| crystal | space group | system | theory | electron affinity (EA) [eV] |
|---|---|---|---|---|
| α-AlF<sub>3</sub> | - | (10-10) surface plane, F-terminated, with AlF beneath, from the bulk band edges | DFT-r2SCAN | 2.84 |
| monoclinic CrScY<sub>2</sub>S<sub>6</sub> | P2<sub>1</sub>/c | (1 0 -1) surface plane, S-terminated, with S and S beneath, from the bulk band edges | DFT-r2SCAN | 4.43 |
| monoclinic RuSrO<sub>3</sub> | Cm | (2 0 -1) surface plane, SrO-terminated, with 2 O beneath, from the bulk band edges | DFT-r2SCAN | 3.63 |
| tetragonal BeCN<sub>2</sub> | I-42d | (1 1 0) surface plane, N-terminated, with BeC beneath, from the bulk band edges | DFT-HSE06 | 1.83 |